DFT results

1. 4H-SiC, Sc incorporated on the Si sublattice (Sc_Si), 4H polytype, charge 0, spin 1/2, on the quasi-cubic site of Si, about Cs symmetry, nucleus: C with 4 Si at 1.87 to 1.89 Å, 2.95 Å from the atom with the most spin, mean of 2 alike: DD-PBE0 on HSE06 geometries ¹³C isotropic hyperfine parameter a_iso 2.65 MHz, anisotropic ¹³C HFC A_aniso (A∥ = A_iso + 2A_aniso) 2.17 MHz, integrated spin magnetization in the atom's Voronoi volume 0.017 electrons
2. C (space group #227), substitutional Na atom (Na_C), charge 0, spin 3/2, about Td symmetry, nucleus: C with 4 C at 1.52 to 1.54 Å, 3.67 Å from the atom with the most spin, mean of 12 alike: HSE06 ¹³C isotropic hyperfine parameter a_iso 2.32 MHz, anisotropic ¹³C HFC A_aniso (A∥ = A_iso + 2A_aniso) 0.50 MHz, integrated spin magnetization in the atom's Voronoi volume 0.009 electrons, s contribution to the site's PAW-sphere spin magnetisation 0.001 electrons, integrated p spin density inside the atomic PAW sphere 0.006 electrons